Computed values

When a 3-atom Co cluster on bare β-Mo2N(001) (lowest form found, unreacted with the surface) is calculated with r2SCAN+rVV10 (remark: this method missed its lab check; rests on an intact structure that is metastable against reacting with the surface; the slab's magnetism may be an artefact; its magnetic state differs between methods), the E$_{b}$/n relative to isolated adatoms (positive = attractive) is 0.23 eV, the energy to remove one atom from the cluster as an isolated adatom is 0.73 eV and the energy released per atom on forming the adsorbed cluster from free gas-phase atoms (positive if exothermic) is 3.99 eV. When V_O + H near the interface of a-HfO$_{2}$ on a-In$_{2}$O$_{3}$ (0.6 Å into the amorphous In2O3 from interface 1) is calculated with DFT-r2SCAN (remark: one site in one model; a metastable level in HSE06; the glass itself may hold the carrier; the passivant doesn't stay bonded at the defect; the same calculation in HSE06 missed its lab check), the (+2/+1) charge transition level above the VBM of amorphous In$_{2}$O$_{3}$ is 0.85 eV. When the Si$_{Hf}$–N$_{i}$ complex in baddeleyite-type HfO$_{2}$ (charge +2, C1 symmetry, local vibrational mode: the highest of 4) is calculated with HSE06 at r2SCAN's lattice (remark: its lab check passed, but had no case like this), the vibrational frequency in the harmonic approximation is 1378 cm^-1. When Ti(CH3CH(CH3)OH)(CH3CH(CH3)O)N adsorbed on N/Ti-terminated TiN(100) is calculated with optB88-vdW//rev-vdW-DF2 (remark: the same calculation in rev-vdW-DF2 missed its lab check), the formation energy referenced to solid Ti and gas-phase CH$_{4}$, H$_{2}$O, NH$_{3}$ and H$_{2}$ is 0.72 eV. When the gas-phase dissociation HfF4(thf) → HfF3(thf) + F (thf: tetrahydrofuran) is calculated with PBE0-D3(BJ)//ωB97X-D3(BJ) (remark: not checked against measurements), the bond cleavage energy at 0 K is 6.84 eV. When Y on Si's site in a stack of amorphous SiO2 between Mo(110) electrodes with 1.8 more O per nm² (3.9 Å from the electrode's outer plane at interface 1, in the amorphous SiO2, at a site bonded to 4 O, 8.9×10¹³ per cm²) is calculated with DFT-PBEsol (remark: one site in one model; the defect moves or rebonds away from this site; includes a wider rearrangement of the stack; not checked against measurements), the formation energy at the electrode's Fermi level (against hcp Y and Si) is -3.55 eV. When interstitial As in diamond cubic Si (space group Fd-3m) (charge 0, spin 1/2, about Cs symmetry, nucleus: Si with 4 Si at 2.32 to 2.36 Å, 4.72 Å from the atom with the most spin, mean of 2 alike) is calculated with PBEsol on HSE06 geometries (remark: the isotropic part lacks core polarization), the isotropic HFCC of ²⁹Si is -40.5 MHz and the anisotropic HF interaction constant b for ²⁹Si (defined by A∥ = a + 2b) is -3.58 MHz. We ran HSE06 on r2SCAN geometries on an O atom (neighbours Ga at 1.82 Å (which has 4 O), Zn at 1.90 Å (4 O), In at 2.10 Å (4 O); 3.04 Å from the defect) at an O vacancy (charge +1; the missing O was bonded to 1 In and 1 Ga; nearest metals Ga at 1.9 Å, In at 1.9 Å, In at 3.2 Å, Zn at 3.5 Å and Zn at 3.9 Å) in low-density amorphous structure of InGaZnO$_{4}$ at 4.75 grams per cubic centimetre (remark: not checked against measurements; a learned potential made the glass; this form is never the stable one in HSE06) and found that its one-third of the trace of the ¹⁷O hyperfine tensor is -36.3 MHz, its smallest-magnitude principal component of the oxygen-17 hyperfine interaction is -22.8 MHz, its ¹⁷O hyperfine tensor eigenvalue of second-largest magnitude is -23.2 MHz and its ¹⁷O hyperfine coupling A$_{zz}$ (largest-magnitude principal value) is -62.9 MHz. We ran PBEsol + Boltzmann transport on ThCr2Si2-type YIr$_{2}$Si$_{2}$ (remark: the same calculation in r2SCAN missed its lab check) and found that its phonon-limited electrical resistivity along a at 295 K is 24.6 μΩ·cm, its phonon-limited electrical resistivity along c at 295 K is 10.8 μΩ·cm and its orientationally averaged phonon-limited resistivity at 295 K is 17.3 μΩ·cm. When the gas-phase dissociative ionization e⁻ + WOF4(NHMe2) → WOF4⁺ + HNMe2 + 2 e⁻ is calculated with ωB97M-V//ωB97X-D3(BJ) (remark: not checked against measurements), the thermochemical threshold at 0 K is 14.08 eV. We ran RPBE//r2SCAN+rVV10 on the reaction MoCl3* → MoCl2* + Cl* (further dissociation; following MoCl5 → MoCl4* + Cl* and then MoCl4* → MoCl3* + Cl*; the grafted Mo is bonded to three Mo of the surface) on bare Mo(110) surface (1.12 nm² cell) (remark: not checked against measurements) and found that its activation energy E$_{a}$ is -0.03 eV and its activation energy of the reverse reaction is 0.49 eV. We ran PW6B95-D3(BJ)//ωB97X-D3(BJ) on the product complex of the gas-phase reaction Si(CH3)3(NHSi(CH3)3) + Si(O)(OSiH3)3 → Si(CH2)(CH3)2(NHSi(CH3)3) + Si(OH)(OSiH3)3 (doublet; second reactant: a molecular model of a non-bridging oxygen, which is an Si-O radical; surface modeled: silica) (remark: not checked against measurements) and found that its H(298 K) − ΣH(free reactants, 298 K) is -125.6 kJ/mol.